lanthanum rhodium cobalt arsenide La2Rh4CoAs3 (P-4m2) by r2SCAN meta-GGA → net moment 0.2 μB per atom
VHf2SeS5 (Cm), at 1 GPa by rVV10 → net moment 0.1 μB per atom
PuCsCO5 (P63/mmc) by r2SCAN meta-GGA → net moment 0.4 μB per atom
molybdenum manganese gallium selenide Mo4MnGaSe8 (F-43m), under biaxial strain of -3% in the (111) plane by r2SCAN meta-GGA → net moment 0.3 μB per atom
Zr2OsCo (R-3m), -3% biaxial strain in the (110) plane by HSE06 hybrid DFT (remark: not the ground state) → net moment 0.0 μB per atom
FeNi2Ga (P4/mmm), at 7.5 GPa by r2SCAN meta-GGA → net moment 1.0 μB per atom [lab value: FeNi2Ga (orthorhombic martensite) at ambient pressure: saturation moment per atom 0.792 μB (5 K)]
CrGa (Fd-3m), on the lattice of CrAl by DFT (PBEsol) → net moment 0.0 μB per atom
NiRe2O8 (P-3), spins up-up-down by rev-vdW-DF2 → net moment 0.1 μB per atom